DFT results

formula  space group  functional  computed band gap [eV]
Cu3AuIn8  P422  HSE  0.0